Calculated properties

When Sc at the Σ9 (221)[1-10] symmetric tilt grain boundary in bcc Mo (substituting for Mo 2.3 Å from the boundary plane, one solute atom per 0.89 nm²) is calculated with DFT-r2SCAN (remark: this method missed its lab check), the segregation energy relative to a substitutional site in bulk Mo (negative = favorable segregation) is -0.32 eV.